Simulation summary

DFT-r2SCAN gives SiGe (space group F-43m) doped with 7.3×10²⁰ cm⁻³ In occupying 3.12% of the Ge sublattice (ordered alloy, periodic array of neutral dopants, at the undoped r2SCAN lattice, no spin-orbit coupling) (remark: not checked against measurements) a band velocity relative to the undoped band's (corrected for the array's band folding, at the Fermi surface) of 0.98, a spectral weight kept by the unfolded band (at the Fermi surface) of 81 %, a share of the band on In (at the Fermi surface) of 7.3 % and a share of the band on the replaced atom before doping (at the Fermi surface) of 1.9 %.
rev-vdW-DF2 predicts that loss of a C atom from CCCC* to the Si-terminated TaSi₂(10-12) surface, leaving CCC* + C* (remark: this method missed its lab check; the surface itself rearranges) has an activation barrier from the adsorbed reactant of 1.67 eV.
PBEsol on HSE06 geometries gives O incorporated on the C sublattice (OC) in 3C-SiC (F-43m) (3C polytype, charge +1, spin 1/2, about Td symmetry) (remark: the cell is far too small for this state) a net spin on all the C atoms of 0.23 electrons, a net spin on all the O atoms of 0.02 electrons and a net spin on all the Si atoms of 0.74 electrons.
DD-r²SCAN gives N incorporated on the O sublattice (NO) in β-Ga₂O₃ (C2/m) (on the O site with 3 Ga neighbours at a mean 1.91 Å, net spin 0 μB at charge +3 and 1 μB at charge +2, in a metastable form at charge +3) (remark: one charge is never the lowest (negative U); a lower electronic state was found) a transition level above valence band (+3/+2) of 1.17 eV and a transition level below conduction band (+3/+2) of 4.37 eV.
DFT-PBEsol gives tetragonal ZrO₂ in P42/nmc with Gd at 3.12% and Sc at 3.12% of the cation sites and O vacancies at 1.56% of the O sites for charge neutrality (stress-free, one quasi-random Zr30GdScO63 cell) (remark: not checked against measurements) a mean optical permittivity of 5.52.
PBEsol on r²SCAN+rVV10 geometries predicts that Be-doped rock-salt MgO (8 Be replacing Mg in 16 formula units) (one quasi-random cell, stress-free, space group P1, pseudocubic axes a ≤ b ≤ c) (remark: this method missed its lab check; the rock-salt cell is probably only metastable) has an optical permittivity along a of 3.12, an optical permittivity along b of 3.16 and an optical permittivity along c of 3.13.
r²SCAN ΔSCF on r²SCAN+rVV10 geometries predicts that a Si atom (bonded to 2 H and 2 Si) of gaseous trisilane (Si3H8) (isolated molecule) has a core-level Si 2p3/2 binding energy (from the vacuum level, calibrated to one measured line) of 106.17 eV, a core-level Si 2p3/2 binding-energy shift (relative to Si bonded to 4 H in gaseous SiH4) of -0.93 eV, an initial-state part of the Si 2p3/2 shift (relative to Si bonded to 4 H in gaseous SiH4) of 0.04 eV and a final-state (screening) part of the Si 2p3/2 shift (relative to Si bonded to 4 H in gaseous SiH4) of -0.97 eV.
r²SCAN-D4//ωB97X-D3(BJ) gives the gas-phase EI fragmentation pathway TaCl₃(OH) + e⁻ → [TaCl₃]⁺ + OH + 2e⁻ (remark: not checked against measurements) a thermochemical threshold energy at 0 K of 12.37 eV.
CCSD(T)//ωB97X-D3(BJ) gives the process ZnS(g) + e⁻ → Zn(g) + S⁺(g) + 2e⁻ (remark: not checked against measurements) a thermochemical threshold energy at 0 K of 11.66 eV.
r²SCAN+rVV10 predicts that one Cl2 molecule in methylated silica glass (SiCOH) with three Si atoms per methyl group (simulation cell Si₃₀C₁₀O₅₅H₃₀) (at one cell's bottleneck, centred 1.52 Å from the nearest atom of the undisturbed glass, closest contact Cl to H 2.46 Å, at the transition state) (remark: the glass is a bond-switching model; a lower path may be missing) has a harmonic wavenumber of the guest with the glass held still (highest mode) of 550 cm-1, a harmonic wavenumber of the guest with the glass held still (2nd highest mode) of 160 cm-1, a harmonic wavenumber of the guest with the glass held still (3rd highest mode) of 150 cm-1, a harmonic wavenumber of the guest with the glass held still (4th highest mode) of 90 cm-1 and a harmonic wavenumber of the guest with the glass held still (5th highest mode) of 50 cm-1.
ωB97M-V//ωB97X-D3(BJ) gives the gas-phase dissociation IrOCl2⁺ → IrCl2⁺ + O (remark: not checked against measurements) a dissociation energy at 0 K of 4.25 eV.
LAK with a full core hole on r²SCAN geometries predicts that an O atom (neighbours Ga at 1.84 Å (which has 4 O), Zn at 1.94 Å (4 O), In at 2.14 Å (6 O); 3.08 Å from the defect) at an O vacancy (charge +2; the missing O was bonded to 1 Ga and 2 Zn; nearest metals Ga at 2.0 Å, Zn at 2.1 Å, Zn at 2.7 Å, Ga at 3.1 Å and Ga at 3.1 Å) in a-InGaZnO₄ (cooling rate 3 K/ps) (1 eV broadening, energy scale calibrated to ZnO's measured peak) (remark: not checked against measurements; a learned potential made the glass; the structure isn't a minimum in HSE06; includes a lasting rearrangement of the glass) has a peak cross-section of the O K-edge absorption (1st of 2 peaks) of 1.04 Mb and a peak cross-section of the O K-edge absorption (2nd of 2 peaks) of 0.47 Mb.
DFT-HSE06 predicts that interstitial Li in bixbyite In2O3 (Ia-3) (charge +1) has an on-site force constant of Li (softest direction) of 4.0 eV/Å², an on-site force constant of Li (intermediate direction) of 8.1 eV/Å² and an on-site force constant of Li (stiffest direction) of 10.1 eV/Å².
DFT-r2SCAN predicts that S at the Σ5 (310)[001] symmetric tilt grain boundary in bcc Mo (one solute atom per 0.78 nm²) (remark: not checked against measurements) has a free-surface segregation energy from a substitutional site in bulk Mo (negative if bound) (solute at its most stable site on either fracture surface) of -4.86 eV.
transition-state theory on r²SCAN+rVV10 predicts that the reaction BuSH → SBu* + H* (by S-H scission, opening one of the surface's Si-Si bonds; BuSH = butanethiol) on Si(100)-(2×1), with one H on each dimer atom (1.18 nm² cell, gas at 10 Pa) (remark: this method missed its lab check on sticking probabilities) has a Arrhenius activation energy of the reaction from the adsorbed state (250 °C) of 1.37 eV, a log10 of the prefactor of the reaction from the adsorbed state in s⁻¹ (250 °C) of 12.3, a log10 of the rate constant of the reaction from the adsorbed state in s⁻¹ (250 °C) of -0.9, a log10 of the reverse rate constant in s⁻¹ (250 °C) of -4.9 and a log10 of the reaction probability per collision (250 °C) of -15.1.
HSE06 on r²SCAN geometries gives an In atom (neighbours O at 2.01, 2.08, 2.19, 2.22 and 2.40 Å; nearest metal In at 3.11 Å; 6.75 Å from the defect) at an O vacancy (charge +1; the missing O was bonded to 2 In and 2 Zn; nearest metals In at 1.7 Å, In at 2.1 Å, Zn at 2.4 Å, Zn at 2.7 Å and Zn at 2.9 Å) in a-InGaZnO (In:Ga:Zn = 5:1:6) (remark: not checked against measurements; a learned potential made the glass; it may ionize in a larger cell; this method's Ga and In couplings were 30 to 70% too small in two measured radicals; the isotropic part lacks core polarization; this form is never the stable one in HSE06) an isotropic ¹¹⁵In hyperfine coupling of 31.9 MHz, a principal ¹¹⁵In hyperfine value (smallest in size) of 31.4 MHz, a principal ¹¹⁵In hyperfine value (middle in size) of 31.6 MHz and a principal ¹¹⁵In hyperfine value (largest in size) of 32.6 MHz.
DFT (LDA) gives Lu-substituted wurtzite AlN (33.3% cation-site substitution) ((0001) film at 0% biaxial strain, one quasi-random Al32Lu16N48 cell) (remark: not checked against measurements) a static permittivity perpendicular to c (at fixed strain) of 9.63 and a static permittivity along c (at fixed strain) of 12.62.
RPBE on r²SCAN geometries predicts that slip along [100] on the (001) plane of NiSi₂ (Fm-3m) (between atomic planes 1.39 Å apart, under 3% tensile strain along the plane's normal, counting the work against that constant stress) (remark: not checked against measurements) has a unstable stacking fault energy (relaxed only along the normal) of 1317 mJ/m².
DFT-HSE06 predicts that a Ga vacancy near the interface of Al2O3 on GaN(0001) (6.1 Å into the GaN from interface 1, the Ga face, (0001), of GaN against Al2O3, at a site bonded to 4 N) (remark: one site in one model) has a net spin moment (charge state -1) of 2 μB, a shortest distance across the vacancy, N-N (charge state -1) of 3.38 Å and a largest Hirshfeld spin of one atom, on N (charge state -1) of 0.74 μB.
RPBE predicts that a regular Si-O bond near the interface of HfO2/SiO2 on Si(001) (1.7 Å into the amorphous SiO2 from interface 1, the upper (001) face of Si against SiO2, total charge 0, reaction: among the atoms of Si-O + H2O, a step that breaks Hf-O and O-H and forms O-H and Si-O) (remark: one path at one site in one model; not checked against measurements) has a reaction energy (final less initial state) of 2.33 eV.
ωB97X-D3(BJ) gives the transition state for the gas-phase protolysis reaction Al(CH₃)₃ + H₂O₂ → Al(CH₃)₂(OOH) + CH₄ (singlet path) a Al-C distance (breaking bond) of 2.12 Å, a Al-C Mayer bond order (breaking bond) of 0.69, a H-O distance (breaking bond) of 1.17 Å, a H-O Mayer bond order (breaking bond) of 0.51, a Al-O distance (forming bond) of 1.96 Å and a Al-O Mayer bond order (forming bond) of 0.52.
RPBE on r²SCAN geometries predicts that Si incorporated on the Zr sublattice (SiZr) in ZrN (Fm-3m) (remark: not checked against measurements) has a solution energy (against bulk Si and bulk Zr) of 4.63 eV.
transition-state theory on ωB97M(2)//PBE0-D3(BJ) predicts that the gas-phase reaction Sn(NiPr2)4 → SnH(NiPr2)3 + iPrN=CMe2 (remark: not checked against measurements) has a log10 of the high-pressure rate constant in s⁻¹ (200 °C) of -14.1, a log10 of the high-pressure rate constant in s⁻¹ (300 °C) of -9.3 and a log10 of the high-pressure rate constant in s⁻¹ (400 °C) of -5.9.
BEEF-vdW on rev-vdW-DF2 geometries gives an ordered monolayer of the alkyne C8H6 (Ge-H* + R-C≡CH → Ge-CH=CHR*, R = phenyl) on H/Ge(100)-(2×1) (1 H on each dimer atom) (3.13 molecules per nm², 2 per cell) (remark: this kind of calculation missed its lab check; such changes were mostly too negative) a change in work function on coating (the step in the vacuum level, with no band bending) of -0.78 eV.
HSE06 on r²SCAN geometries predicts that a Ga atom (neighbours O at 1.81, 1.84, 1.86 and 1.87 Å; nearest metal Zn at 3.00 Å; 3.27 Å from the defect) at interstitial H (charge +1; as a hydroxyl; nearest metals In at 2.5 Å, Zn at 2.5 Å, Zn at 2.5 Å, Ga at 2.7 Å and Ga at 3.0 Å) in amorphous In-Ga-Zn oxide (In:Ga:Zn = 3:1:2) (remark: such values missed their lab check; a learned potential made the glass) has a quadrupole coupling C_Q of ⁷¹Ga of -15.4 MHz and a field-gradient asymmetry η of 0.85.
r²SCAN ΔSCF on r²SCAN+rVV10 geometries predicts that an O atom (in MoO2; bonded to Mo, and to Cu of the surface) of the adsorbed product of the step MoO2Cl* → MoO2* + Cl* (earlier: MoO2Cl2 dissociates at its bond to Cl) on adsorbate-free Cu(111) (coverage 1.14 per nm²) (remark: not checked against measurements; the product may have lower forms) has a core-level O 1s binding-energy shift (relative to O bonded to Mo in gaseous MoO2Cl2, after adding the adsorbate-free surface's work function) of -4.09 eV, an initial-state part of the O 1s shift (relative to O bonded to Mo in gaseous MoO2Cl2, after adding the adsorbate-free surface's work function) of -1.12 eV and a final-state (screening) part of the O 1s shift (relative to O bonded to Mo in gaseous MoO2Cl2, after adding the adsorbate-free surface's work function) of -2.97 eV.
PBE0-D3(BJ)//ωB97X-D3(BJ) gives the gas-phase ion-pair formation e⁻ + W(NtBu)(NMe2)2 → W(NtBu)(NMe2)⁺ + NMe2⁻ + e⁻ (remark: not checked against measurements; a ground state's spin is unsure) a thermochemical threshold energy at 0 K of 9.62 eV.
r²SCAN+rVV10//rev-vdW-DF2 predicts that gaseous InC12H27O3 in the saturated vapor over solid In2(OtBu)6 (molecular crystal, space group P-1, 1 formula unit per primitive cell, an ordered model of a disordered crystal) (remark: the same calculation in rev-vdW-DF2 missed its lab check on differences between like compounds; melting and decomposition are ignored; a very soft mode may overstate the entropy and pressure) has a mole fraction (at the temperature where the vapor pressure is 1 Torr) of 3.8e-07.
r²SCAN+rVV10//rev-vdW-DF2 predicts that the surface reaction Al(N(CH₃)₂)2Cl(ads) → Al(N(CH₃)₂)Cl(ads) + N(CH₃)₂(ads) on Al₃Sc(111) with mixed Al/Sc termination (remark: this method puts whole depositions too far uphill) has a reaction energy (each species adsorbed separately) of 0.19 eV.
HSE06 on r²SCAN geometries predicts that an O atom (bonded to 3 In and 1 Zn; 2.36 Å from the defect) at an O vacancy (charge +2; the missing O was bonded to 4 In; nearest metals In at 2.2 Å, In at 2.4 Å, In at 2.4 Å, In at 2.4 Å and Zn at 3.6 Å) in a-InGaZnO (In:Ga:Zn = 5:1:3) (remark: such values missed their lab check; a learned potential made the glass; the sign means little, as η is near 1) has a quadrupole coupling C_Q of ¹⁷O of 3.00 MHz.
PBE0-D3(BJ)/SMD//B3LYP-D4 with no outer waters gives the aqueous conversion of [Sn(C2H6O7P2)(OH)2(H2O)2] (octahedral, singlet, ligand bound by 2 phosphoryl O, protonated at alcohol O and phosphoryl O ×2) to [Sn(C2H7O7P2)(OH)3(H2O)2] (octahedral, singlet, ligand bound by 1 phosphoryl O, protonated at alcohol O and phosphoryl O ×3) (balanced by liquid water; ligand, in any protonation state: 1-hydroxyethane-1,1-diphosphonate) (remark: not checked against measurements) a standard Gibbs energy change at 25 °C of 27.0 kJ/mol.
DFT-r2SCAN predicts that P incorporated on the Ge sublattice next to the O interstitial (P_Ge–Oᵢ) in zinc-blende SiGe (an ordered alloy, in its lowest form at each charge) (remark: not checked against measurements) has a relaxation volume (charge +1, Fermi level at the valence band top) of 7.4 Å³, a relaxation volume (charge +1, Fermi level at the conduction band bottom) of 4.6 Å³, a slope of the formation energy with tensile biaxial strain in the (001) plane (charge +1, Fermi level at the valence band top, minimum over orientations) of -58 meV/%, a slope of the formation energy with tensile biaxial strain in the (001) plane (charge +1, Fermi level at the valence band top, maximum over orientations) of -47 meV/%, a slope of the formation energy with tensile strain under uniaxial stress along [110] (charge +1, Fermi level at the valence band top, minimum over orientations) of -75 meV/% and a slope of the formation energy with tensile strain under uniaxial stress along [110] (charge +1, Fermi level at the valence band top, maximum over orientations) of 20 meV/%.